Calculations on an interstitial metal impurity, Sb, in hydrogenated amorphous Si with 10 at.% H (q = +1, cell-to-cell mean) with r2SCAN meta-GGA (remark: a learned potential made the glass; a saddle is unconfirmed) yield a total magnetisation at the diffusion saddle point of 0.0 μB, a minimum Sb–neighbour separation at the saddle point of the migration path of 2.27 Å and a network deformation energy of the glass in the activated state of the diffusion hop of 1.39 eV.

With HSE06 hybrid DFT, we obtain for nitrogen vacancy near the Si₃N₄/GaN(11̄00) interface (a-Si₃N₄ side, 5.2 Å from interface 2, site with 3 Si nearest neighbors) (remark: one site in one model; one charge is only metastable; this method missed its lab check; includes rebonding) a vertical CTL from q = -1 to q = 0 with respect to the GaN VBM of 1.82 eV, an energy gained by relaxing the defect in charge state 0 from the geometry of charge state -1 of 2.01 eV and a mass-weighted structural difference between the equilibrium geometries in charge states 0 and -1 of 8.8 amu^½ Å.

Calculations on the reaction PH2* + H* → PH* + H2(g) (elimination from an adsorbed fragment; the group's H leaves with the other site's H) at two bonded surface atoms (Ge-PH2 and Ge-H) on H/Ge(110) surface, H-covered everywhere but the reaction site (surface cell area 1.36 nm²) with r2SCAN+rVV10 (remark: not checked against measurements; the path's product lies well above the lowest) yield an activation energy of the reverse reaction starting from the adsorbed products of 0.07 eV.

With PBEsol + non-self-consistent spin-orbit coupling on rescaled r2SCAN geometries, we obtain for a free-standing 0.97 nm diameter [110] nanowire of OsSi (Pm-3m) (24 atoms per repeat, as Os12Si12) an electronic density of states at the Fermi energy, N(E_F) of 0.503 states/(eV atom).

With r2SCAN+rVV10 on rescaled r2SCAN geometries, we obtain for O bound to the C vacancy in hexagonal titanium carbosilicide (#194) (O coordinated by 6 Ti, vacancy formation energy included, O referenced to O₂ gas and removed C to elemental C) (remark: not checked against measurements) a solution energy without ZPE correction of -3.61 eV and a dissolution energy with r2SCAN zero-point correction of -3.58 eV.

Calculations on the aqueous equilibrium [Cd(C2H7NO)(H2O)4]²⁺ + C2H7NO ⇌ [Cd(C2H7NO)2(H2O)2]²⁺ + 2 H2O (ligand, in any protonation state: ethanolamine) with ωB97M-V/SMD//B3LYP-D4 with no outer waters (remark: this method missed its lab check; the method's mean absolute error on like measurements is 9.3 log units) yield a log K for binding at 25 °C of 5.6 and a standard-state reaction Gibbs free energy (25 °C) of -32.1 kJ/mol.

With r2SCAN+rVV10, we obtain for one Kr atom in amorphous Sc2O3 (at one cell's lowest site, centred 2.29 Å from the nearest atom of the undisturbed glass, closest contact Kr to Sc 2.64 Å, at rest) (remark: a learned potential made the glass; bonds of the glass change) a Kr Bader charge of -0.01 e, a greatest distance moved by any atom of the glass of 0.69 Å and a distortion energy of the glass matrix of 0.85 eV.

With optB86b-vdW on r2SCAN geometries, we obtain for vacancy-mediated Fe diffusion in cubic gold dialuminide (#225) (substituting for Al, as a complex with a vacant Al site) (remark: the same calculation in r2SCAN missed its lab check; a lower path may be missing) an activation energy of diffusion at a fixed vacancy concentration of 0.78 eV.

Calculations on Bi4 adsorbed on clean wurtzite ZnO(101̄0) (energetically best arrangement flat on the substrate) with r2SCAN+rVV10 yield a d_min(Bi-Bi) in the cluster of 3.04 Å, a d_min to surface O of 2.17 Å, a total Bader charge of the cluster of 0.86 e, a Hirshfeld-partitioned net spin moment on the supported cluster of 0.0 μB and an adhesion energy from a single-point free-cluster reference at the supported geometry (positive if bound) of 4.49 eV.

With r2SCAN+rVV10, we obtain for a bilayer of H-MoSTe (Te-Mo-S from the bottom) on H-MoSTe (S-Mo-Te from the bottom) sliding from AbA BcB to AbA CaC stacking (stacking order: bottom → top, anions: uppercase) (remark: this method missed its lab check) a domain wall (DW) width (shear type, Frenkel-Kontorova estimate) of 4.51 nm.

With RPBE, we obtain for Mg diffusion along the Σ5 (210)[001] symmetric tilt grain boundary in fcc Ir (remark: the same calculation in r2SCAN missed its lab check) an energy penalty for substitutional occupancy by Mg relative to its most stable state there of 0.00 eV, an energy of the Mg_Ir–v_Ir pair above the most favourable Mg configuration there of 0.70 eV and a Mg interstitial(cy) energy relative to the Mg ground-state configuration there of 1.59 eV.

Calculations on an O atom (of a hydroxyl; neighbours In at 2.09 Å (which has 5 O), In at 2.18 Å (5 O); H at 0.968 Å; 0.97 Å from the defect) at interstitial H (charge +1; as a hydroxyl; nearest metals In at 2.5 Å, In at 2.6 Å, Ga at 2.9 Å, In at 3.2 Å and In at 3.5 Å) in reduced-density amorphous InGaZnO₄ (ρ = 5.53 g cm⁻³) (broadening of 1 eV, energy axis shifted so the ZnO peak matches experiment) with r2SCAN with half a core hole (remark: not checked against measurements; a learned potential made the glass) yield an absolute height of the 1st of 3 peaks in the oxygen K-edge absorption spectrum of 1.13 Mb, an O K-edge XANES peak height (absolute cross section, 2nd of 3 peaks) of 0.92 Mb and an absolute height of the 3rd of 3 oxygen K-edge absorption peaks of 0.77 Mb.

With rev-vdW-DF2, we obtain for the OH* → H* + O* elementary step on the (112) facet of tetragonal WSi₂ (Si termination, 14.5 O/nm² precoverage) (1.24 nm² surface supercell) (remark: this method missed its lab check on clean surfaces' barriers; the surface itself rearranges; the layer rearranges into a lower form than its reference; the layer rearranges into a higher form than its reference, and a lower one may exist; the layer has a lower arrangement that the search missed; may include a further rebuilding of the surface) a reverse E_a relative to isolated adsorbed products of 2.02 eV.

With RPBE//rev-vdW-DF2, we obtain for the reaction Al(C2H5)(hfac)* → Al(C2H5)* + hfac* on Al/Cu-terminated θ-CuAl2(101) (hfac: hexafluoroacetylacetonate) (remark: this method puts whole depositions too far uphill; the surface itself rearranges) a reaction energy relative to isolated adsorbed species, without coadsorbate interactions of 1.15 eV.

Calculations on trisilylamine adsorbed on bare monoclinic HfO2(001) (coverage 0.95 per nm², intact) with r2SCAN+rVV10 (remark: the surface is metastable, as it has a lower form; at best metastable, as a reacted form is lower in r2SCAN+rVV10; a bond of the surface opens) yield a length of the shortest adsorbate-to-surface Si-Hf bond of 2.94 Å, a length of the shortest adsorbate-to-surface H-Hf bond of 2.03 Å, a length of the shortest adsorbate-to-surface Si-O bond of 1.66 Å, a largest adsorption-induced change in Si-H bond length of 0.146 Å and a largest adsorption-induced change in Si-N bond length of -0.036 Å.

Calculations on the gas-phase formation of Ta(CH₃)₃BrCl and HCl from Ta(CH₃)₃Cl₂ and HBr by protonolysis with PBE0-D3(BJ)//ωB97X-D3(BJ) (remark: the same calculation in ωB97M-V missed its lab check on transition metals' reaction enthalpies) yield a Δ_rH(298 K) of 3.0 kJ/mol.

With RPBE on rescaled r2SCAN geometries, we obtain for C trapped at a vacancy of O in IrO2 (P42/mnm) (C next to 3 Ir and 1 O, including the vacancy's formation, C taken from CH4 with release of H2, removed O referred to the pure element) (remark: not checked against measurements) a solution energy without ZPE correction of 3.71 eV and a dissolution energy with r2SCAN zero-point correction of 3.20 eV.

With r2SCAN+rVV10//rev-vdW-DF2, we obtain for Si₃H₈ on Si-terminated CoSi₂(111) with 1.8 preadsorbed PF₃ per nm² (1.12 nm² surface supercell) (remark: the same calculation in rev-vdW-DF2 missed its lab check on clean surfaces) an E_ad (negative = bound) of -0.58 eV and a ΔE_ads relative to the clean surface (positive = weaker adsorption) of -0.08 eV.

Calculations on the product complex of the gas-phase ligand exchange InCl3 + BBr3 → InBrCl2 + BBr2Cl (singlet) with ωB97X-D3(BJ) yield a r_In–Cl (bond cleaved in the reaction) of 3.70 Å, a Mayer bond order of the reaction's scissile In–Cl bond of 0.03, a r_B–Br (bond cleaved in the reaction) of 4.40 Å, a Mayer bond order of the reaction's scissile B–Br bond of 0.00, a d(In–Br) for the bond formed by the reaction of 2.43 Å and an In–Br Mayer BO (bond made in the reaction) of 1.02.

With transition-state theory on RPBE//r2SCAN+rVV10, we obtain for the reaction O-AlMe(OiPr)* + OH → O-Al(OH)(OiPr)* + Me (ligand's substitution by a radical; following O-H* + AlMe2(OiPr) → O-AlMe(OiPr)* + CH4; the grafted Al is bonded to one O and one OH of the surface) on α-cristobalite SiO₂(101) surface with a single-silanol density of 4.9 nm⁻² (surface cell area 1.63 nm²) (remark: not checked against measurements; a barrierless path may exist; an electron probably moves on adsorption; the saddle may be that of another motion; the surface has already gained unpaired spins) a common logarithm of the rate constant in s⁻¹ for the adsorbed reactant to cross the barrier at 100 °C of 5.3, a common logarithm of the rate constant in s⁻¹ for the adsorbed reactant to cross the barrier at 200 °C of 6.8, a common logarithm of the rate constant in s⁻¹ for the adsorbed reactant to cross the barrier at 300 °C of 7.8 and a common logarithm of the rate constant in s⁻¹ for the adsorbed reactant to cross the barrier at 400 °C of 8.6.

With r2SCAN+rVV10, we obtain for ferroelectric orthorhombic (Pca2_1) Hf₀.₅Zr₀.₅O₂(001) sandwiched between short-circuited Ni(001) electrodes (10 cation layers thick, ordered cation sublattice, fcc Ni matched to the film's in-plane cell, single-domain model with abrupt interfaces, polarization taken relative to cubic fluorite, P-tail interface) (remark: not checked against measurements) a distance between the film's outermost cation plane and the first electrode plane of 2.76 Å, an electrode rumpling (first atomic layer) of 0.35 Å, a Bader charge summed over the near half of the electrode, per interface area of 2.20 e/nm², a mean magnetic moment in the electrode's first plane of 0.79 μB, an average net charge on the film's outermost oxygen atoms from Bader analysis of -1.23 e and a maximum protrusion of film oxygen beyond the film's outermost cations of 1.27 Å.

Calculations on a S_N center in orthorhombic silicon carbodiimide nitride (#41) (Wyckoff 8b site, 1-fold coordinated by C, mean neighbour distance 1.21 Å) with G0W0@r2SCAN + r2SCAN relaxation energies (remark: the host's gap may be too narrow; not converged with the cell's size; not checked against measurements) yield an acceptor ionization energy (-1/0) of 3.71 eV.

With r2SCAN meta-GGA, we obtain for vacancy-mediated Bi diffusion in trigonal Ni₂Al₃ (#164) (starting from Bi_Ni + V_Ni, lowest-energy pair with Bi moved to the Al site) (remark: not checked against measurements; the host rearranges differently round the pair and the lone vacancy) an E_b(solute–vacancy), with E_b > 0 for attraction of 2.08 eV.

With PBEsol on r2SCAN geometries, we obtain for interstitial Pd in HfN (Fm-3m) (remark: not checked against measurements; it pushes an atom of N off its site) a dissolution energy of Pd, referenced to bulk Pd of 8.87 eV.